{"formula": "NaTl-type ZnLi", "case": "(111) face, 14.0 Å film", "xc": "r2SCAN", "remark": "doubtful: it includes the strain energy of another functional's geometry", "γ_surf [J/m2]": 0.71}
{"formula": "ordered Ga0.5Al0.5P", "sg": "P-4m2, no. 115", "xc": "PBE", "cell volume per atom [Å^3/atom]": 20.9}
{"formula": "thorium triselenide", "sg": "P2_1/m, no. 11", "xc": "r²SCAN+D3(BJ)", "computed VBM–CBM gap [eV]": 1.52}
{"formula": "HgZn2SeTe2", "sg": "P3m1, no. 156", "xc": "PBEsol", "unit-cell edge length a [angstrom]": 4.286, "unit cell dimension c [angstrom]": 10.61}
{"formula": "ZrP2S6", "sg": "P4_2/m, no. 84", "xc": "PBE", "cell volume per atom [Å^3/atom]": 25.3}
{"formula": "VAlC2", "sg": "R3m, no. 160", "case": "(11-20) face, 9.8 Å film", "xc": "PBEsol", "mean nearest-neighbor separation [angstrom]": 1.870, "geometric slab thickness excluding atomic radii [angstrom]": 8.251, "shortest interatomic distance [angstrom]": 1.771}
{"formula": "MgZn2O3", "sg": "P-3m1", "case": "under +3% of biaxial strain in the (0001) plane ({111} on the underlying cubic axes)", "xc": "PBEsol", "unit-cell edge length a [angstrom]": 3.102, "unit cell dimension c [angstrom]": 7.179}
{"formula": "ScInAl2N4", "sg": "P3m1", "case": "(11-20) surface, 8.3 Å film", "xc": "HSE06", "electron affinity (EA) [eV]": 2.86}
{"formula": "Ca2Sn", "sg": "Pnma", "case": "(001) surface, 9.6 Å film", "xc": "PBE", "electron work function [eV]": 3.08}
{"formula": "monoclinic NiP2", "sg": "C2/c", "case": "(001) surface, 7.3 Å film", "xc": "PBEsol", "γ_surf [J/m2]": 1.78}
{"formula": "ordered InSe0.75S0.25", "sg": "R3m, no. 160", "xc": "PBE+D3(BJ)", "bulk modulus B [GPa]": 28}
{"formula": "3R-WS2", "sg": "R3m", "case": "sheet, 1 layer", "xc": "PBE+D3(BJ)", "cleavage energy Ecl [J/m2]": 0.55}